Computed values

(111) face of copper, initially clean, with 9.1 Cl per nm² added, one impact of a neutral 15 eV Ar atom, incident along the normal, aimed at a point 0.1 Å from the highest atom, which is Cl, on a line that passes 0.11 Å from Cl 1.6 Å above the top and 1.10 Å from Cu 0.4 Å below the top, slab at 0 K, depths below the host's highest atom, negative above it by r2SCAN molecular dynamics (remark: one trajectory, not a mean) => kinetic energy of the slab (at 1.3 fs) 0.00 eV, kinetic energy of the slab (at 8.9 fs) 0.00 eV, kinetic energy of the slab (at 16.7 fs) 0.02 eV, kinetic energy of the slab (at 25.1 fs) 0.91 eV, kinetic energy of the slab (at 29.5 fs) 2.96 eV, kinetic energy of the slab (at 58.3 fs) 8.72 eV
GaN(0001) at an Cl coverage of 3/4 relative to the outermost Ga atoms, one impact of a neutral 25 eV Ar atom, incident along the normal, aimed at a point 0.1 Å from the highest atom, which is Cl, on a line that passes 0.13 Å from Cl 2.1 Å above the top and 0.40 Å from Ga at the top, slab at 0 K, depths below the host's highest atom, negative above it by r2SCAN molecular dynamics (remark: the total energy wasn't well conserved; one trajectory, not a mean) => kinetic energy of the slab (at 1.2 fs) 0.00 eV, kinetic energy of the slab (at 7.1 fs) 0.00 eV, kinetic energy of the slab (at 13 fs) 0.01 eV, kinetic energy of the slab (at 19.4 fs) 0.72 eV, kinetic energy of the slab (at 24.2 fs) 4.75 eV, kinetic energy of the slab (at 38.4 fs) 15.60 eV
initially clean Si(100)-p(2×2) buckled-dimer surface with Cl at a coverage of 10.2 × 10¹⁴ cm⁻², one impact of a neutral 35 eV Ar atom, incident along the normal, aimed at a point 0.1 Å from the middle of the widest gap between the top atoms, on a line that passes 0.29 Å from Cl 1.1 Å below the top and 0.60 Å from Si 3.0 Å below the top, slab at 0 K, depths below the host's highest atom, negative above it by r2SCAN molecular dynamics (remark: one trajectory, not a mean) => kinetic energy of the slab (at 45.7 fs) 28.41 eV, kinetic energy of the slab (at 68.7 fs) 18.91 eV, kinetic energy of the slab (at 104.6 fs) 12.67 eV, kinetic energy of the slab (at 142.7 fs) 11.88 eV, kinetic energy of the slab (at 220.7 fs) 11.65 eV, kinetic energy of the slab (at 259.5 fs) 12.39 eV
pristine (100) facet of MgO, one impact of a neutral 25 eV Ar atom, incident along the normal, on a line that passes 1.09 Å from O at the top and 1.11 Å from Mg at the top, slab at 0 K, depths below the host's highest atom, negative above it by r2SCAN molecular dynamics (remark: the total energy wasn't well conserved; one trajectory, not a mean) => kinetic energy of the slab (at 1.2 fs) 0.00 eV, kinetic energy of the slab (at 7.1 fs) 0.00 eV, kinetic energy of the slab (at 13 fs) 0.00 eV, kinetic energy of the slab (at 19 fs) 0.04 eV, kinetic energy of the slab (at 25.5 fs) 1.34 eV, kinetic energy of the slab (at 28.7 fs) 4.33 eV
uncovered W(100) substrate, one impact of a neutral 25 eV He atom, incident along the normal, on a line that passes 1.86 Å from W at the top and 1.99 Å from W at the top, slab at 0 K, depths below the host's highest atom, negative above it by r2SCAN molecular dynamics (remark: one trajectory, not a mean) => kinetic energy of the slab (at 456.3 fs) 4.18 eV
β-phase Si3N4(0001) with NH2 at 6.0 and NH at 6.0 per nm², following replacement of 4.0 NH2 per nm² with F, one impact of a neutral 50 eV Ar atom, incident along the normal, on a line that passes 1.43 Å from F 0.2 Å below the top and 1.64 Å from H 0.8 Å below the top, slab at 0 K, depths below the host's highest atom, negative above it by r2SCAN molecular dynamics (remark: one trajectory, not a mean) => kinetic energy of the slab (at 33.7 fs) 26.57 eV, kinetic energy of the slab (at 74.9 fs) 9.73 eV, kinetic energy of the slab (at 164.5 fs) 12.67 eV, kinetic energy of the slab (at 238.1 fs) 11.44 eV, kinetic energy of the slab (at 312.4 fs) 9.69 eV